Simulation summary

crystal & symmetry & case & method & remark & result \\
\hline
single Mn atom on suspended pristine single-layer h-BN, 2% biaxial tension applied & - & as adsorbed, periodic sheet model with 72 atoms & r2SCAN+rVV10 & - & ε$_{HOMO}$ relative to E$_{vac}$ on the atom's side -4.46 eV; LUMO energy relative to the vacuum level on the atom's side -2.68 eV \\
NiAl (nickel monoaluminide) & Pm-3m & chromium diffusion by exchange with a vacancy, Ni-site substitutional–vacancy pair, vacancy also on the Ni site & optB86b-vdW on r2SCAN geometries & not checked against measurements & vacancy–solute binding energy, positive for attraction 0.09 eV \\
(100)-oriented Si$_{0.5}$Ge$_{0.5}$ in the 2×1 dimer reconstruction with one chemisorbed Cl at every dimer atom & - & F atom (bonded to Ge of the surface) of reacted NF3 (split into FN (on Ge and Si), F (on Si) and F (on Ge)), 0.82 nm⁻² coverage & r2SCAN ΔSCF on r2SCAN+rVV10 geometries & one random arrangement of the alloy; other products may be lower & F 1s BE (vs. E$_{vac}$ of the adsorbate-free surface, one-point calibration to experiment) 690.00 eV \\
α-aluminum oxide & - & magnesium–zirconium complex (Mg$_\text{Al}$–Zr$_\text{Al}$), minimum-energy configuration at every charge state & DD-r2SCAN & not checked against measurements & defect relaxation volume in charge state +1 at E$_F$ = E$_{VBM}$ 15.6 Å3; charge-state +1 relaxation volume, Fermi level pinned to the conduction band edge 23.6 Å3 \\
gas-phase ligand-exchange reaction TaHBr$_4$ + SiH$_4$ → TaH$_2$Br$_3$ + SiH$_3$Br & - & - & r2SCAN-D4//ωB97X-D3(BJ) & not checked against measurements & Δ$_r$H(298 K) 63.1 kJ mol⁻¹ \\
lattice diffusion of Ta in Ir & - & - & DFT (PBEsol) & the same calculation in r2SCAN missed its lab check & total activation energy for diffusion 4.73 eV \\
intermediate of the gas-phase oxidative addition Rh(Me-amd)(CO) + H2S → RhH(Me-amd)(SH)(CO) & - & singlet, with both the old and the new bonds; Me-amd: N,N'-dimethylacetamidinate & r2SCAN-D4//ωB97X-D3(BJ) & not checked against measurements & enthalpy change from the free reactants at 298 K -128.4 kJ mol⁻¹ \\
Al3 Hf1 & I4/mmm & unsupported (112) film with a thickness of 3.05 nm, made, TiAl3-type structure, 13 atomic layers, 300 K, conduction along [1-10] & PBEsol + non-self-consistent spin-orbit coupling on rescaled r2SCAN geometries & not checked against measurements & ballistic conductance per unit width 11.3 G₀/nm; Sharvin conductance per unit area 0.288 ×10¹⁵ S/m²; ballistic conductance per unit area relative to bulk 0.631; conductivity normalised by its bulk value at the same constant τ 0.398 \\
gaseous ZrOI & - & name: iodooxozirconium & binary-encounter-Bethe (BEB) theory on G0W0 levels//ωB97X-D3(BJ) & not checked against measurements & 8 eV total electron ionisation (EI) cross-section 0.153 Å²; 10 eV total electron ionisation (EI) cross-section 0.646 Å²; 12 eV total electron ionisation (EI) cross-section 2.09 Å²; 15 eV total electron ionisation (EI) cross-section 4.58 Å²; 20 eV total electron ionisation (EI) cross-section 7.57 Å²; 30 eV total electron ionisation (EI) cross-section 10.9 Å² \\
amorphous Ga$_2$O$_3$ & - & Ga atom (bonded to 5 O; 2.89 Å from the defect) at interstitial H (charge +1; as a hydroxyl; nearest metals Ga at 2.5 Å, Ga at 2.5 Å, Ga at 2.8 Å, Ga at 2.9 Å and Ga at 3.2 Å) & HSE06 on r2SCAN geometries & such values missed their lab check; a learned potential made the glass; includes a lasting rearrangement of the glass & ⁷¹Ga C_Q 17.2 MHz \\
(Y, P) co-doped monoclinic Hf$_{0.5}$Zr$_{0.5}$O$_2$ (P21/c) with 3.12% Y and 3.12% P on the cation sites & - & zero stress, one Hf$_{15}$Zr$_{15}$YPO$_{64}$ special quasirandom structure (SQS) & DFT-LDA & - & mean static relative permittivity at constant strain 18.4; smallest principal value of ε$_r$^S (static) 15.5; ε$_2$^S (static, ε$_1$^S ≤ ε$_2$^S ≤ ε$_3$^S, principal values) 19.2; largest principal static dielectric constant at fixed strain 20.6 \\
rhombohedral LAO & R-3c & lanthanum monovacancy (V$_\text{La}$), μ$_{tot}$(q = +2) = 5 μB, μ$_{tot}$(q = +1) = 4 μB & HISS & such values missed their lab check & photon energy of vertical emission on electron capture at charge +2, if radiative 4.13 eV; vertical photoionization energy for hole emission from charge state +2 2.03 eV \\
HfZrO4 & Pc & Y on Hf's site, polar orthorhombic phase, Hf and Zr in alternate (001) planes, charge 0, spin 1/2, about C1 symmetry, nucleus: Zr with 7 O at 2.03 to 2.29 Å, 2.29 Å from the atom with the most spin & hybrid DFT (HSE06) & a lower, rearranged state exists; the defect's images may have set the spin's place & e²qQ/h (⁹¹Zr) -37.2 MHz; EFG asymmetry parameter η 0.28; net spin within the atom's Voronoi cell -0.005 electrons; net s-electron spin within the atom's projector augmented-wave sphere -0.001 electrons; d-projected spin magnetization within the atom's PAW sphere -0.004 electrons \\
TaN (tantalum mononitride) & P-6m2 & cleavage fracture on a (10-10) plane decorated with Si_N substitutional defects, WC-type structure, 2.95 Si per nm² or 1 per 4 primitive cells of the plane, neutral cell, cut between atomic planes 1.70 Å apart, with N outermost on one side and Ta on the other, with Si on the relaxed surface after cleaving & DFT (r2SCAN) & r2SCAN probably overstates the clean faces' magnetism; the clean faces are a reconstruction, which may need heat to form & vacuum work function (of the face with Si, on the side cut with Ta outermost) 4.77 eV \\
β-Si3N4 & P63/m & Re on Si's site, charge +1, spin 1, about Cs symmetry, nucleus: Re with 4 N at 1.85 to 1.94 Å, part of the defect and with the most spin & hybrid DFT (HSE06) & - & net spin within the atom's Voronoi cell 1.345 electrons; net s-electron spin within the atom's projector augmented-wave sphere 0.014 electrons; l = 1 component of the spin population in the atom's PAW sphere 0.013 electrons; d-projected spin magnetization within the atom's PAW sphere 1.349 electrons \\
I adsorbed on clean Au(100), coverage 0.7 nm⁻² & - & reaction 1/2 I2(g) → I(surface), A = 1.34 nm² per surface cell & rev-vdW-DF2//r2SCAN+rVV10 & r2SCAN+rVV10 missed its lab check & cumulative average reaction energy up to this coverage, starting from zero -1.27 eV \\
ordered In$_{0.5}$Al$_{0.5}$P & P-4m2 & iridium on the indium site (Ir$_\text{In}$) & G0W0@r2SCAN + r2SCAN relaxation energies & spin-orbit coupling matters here, and is left out; less sure for a partly filled d or f shell; a charge may not be stable; not converged with the cell's size; not checked against measurements & ε(2+/+) − E$_v$ 0.29 eV \\
an O vacancy near the interface of Al2O3 on Al0.25Ga0.75N(0001) & - & 4.8 Å into the amorphous Al2O3 from interface 1, the Ga face, (0001), of Al0.25Ga0.75N against Al2O3, total charge 0, reaction: the O vacancy + H2 → 2 H on its cations & DFT (r2SCAN) & one path at one site in one model; not checked against measurements & E$_{TS}$ − E$_{IS}$ 0.72 eV \\
amorphous In-Ga-Zn oxide (In:Ga:Zn = 2:3:1) & - & O atom (bonded to 1 In and 2 Ga at 1.85 to 2.13 Å), defect-free, quenched sample 8 & r2SCAN with semicore states & such values missed their lab check; a learned potential made the glass & ¹⁷O quadrupole coupling C_Q (eQV_zz/h) 5.26 MHz \\
clean Ge(111) 2×2 surface with Ge adatoms & - & reaction AsCl3(g) → AsCl2* + Cl* (dissociative adsorption; AsCl2 goes to the Ge rest atom and Cl to the Ge adatom) at an adatom and the nearest rest atom (bare Ge and bare Ge), lateral cell area of 1.66 nm² & r2SCAN+rVV10 & - & interatomic distance of the newly created As-Ge bond in the reaction product 2.50 angstrom; interatomic distance of the newly created Cl-Ge bond in the reaction product 2.19 angstrom \\
Al(acac)(CH$_3$)* on Al-terminated Ni$_2$Al$_3$(10-11) & - & acac: acetylacetonate & rev-vdW-DF2 & - & max. C-O bond length (adsorbate) 1.49 angstrom \\
diffusion of the N vacancy along the Σ5 (210)[001] symmetric tilt grain boundary in rock-salt ZrN & - & - & DFT (r2SCAN) & not checked against measurements & segregation energy referenced to the identical defect in bulk ZrN (negative values favor segregation) 0.06 eV \\
Ge–Si bond cleavage in GeH$_2$(SiH$_3$)-SiH$_3$ (a cluster model of SiGe) by HF together with H$_3$O⁺ in aqueous solution & - & dissociative (D) path, 3 added explicit waters, 1 M preassembled etchant & LC-ωPBE-D3(BJ)/SMD//B3LYP-D4 & this method missed its lab check & Gibbs free energy of the reactant complex relative to the separated reactants at 25 °C 28.3 kJ mol⁻¹; Gibbs energy of the first transition state relative to the separated reactants (Ge-Si breaks and 2 H transfers, 25 °C) 190.8 kJ/mol; G(intermediate) − G(separated reactants) at 25 °C (bond cleaved, no new bond in its place) 147.4 kJ mol⁻¹; G$_{rel}$ of the product complex (25 °C, reference: infinitely separated reactants) 21.5 kJ mol⁻¹ \\
aqueous oxidation of the Si-H bond of Si-H on the dimer of a nine-atom cage cut from Si(100) and capped with H (a cluster model of silicon) by H2O2 with NH3 & - & 3 more explicit waters, c(etchant) = 1 mol/L, etchant preassembled, oxidation in multiple steps & r2SCAN-D4/SMD//B3LYP-D4 & this method missed its lab check; the change with temperature is unreliable & base-10 logarithm of the per-bond Eyring rate in s⁻¹ at 80 °C and a pre-associated etchant concentration of 1 mol L⁻¹ 1.8 \\